Calculated properties

Within r²SCAN on r²SCAN+rVV10 geometries, a substrate-free film with 6 layers of cations cut parallel to (001) from a theta-phase Al2O3 crystal (C2/m) (indexed using lattice parameters 11.8, 2.9 and 5.6 Å, 2×1 simulation cell, 2 NH3 per 34 Å² added to each of the two surfaces) (remark: not checked against measurements) is found to have a reaction energy per NH3 taken up by the bare film (negative if exothermic) of -1.657 eV.

An O atom (bonded to 3 In and 1 Zn at 1.95 to 2.33 Å) in a-In-Zn-O (cation ratio In:Zn = 2:1) (sample 6, generated by quenching, no defect introduced) was studied in r²SCAN with semicore states (remark: such values missed their lab check; a learned potential made the glass), where its C_Q (e²qQ/h) of ¹⁷O equals 1.35 MHz.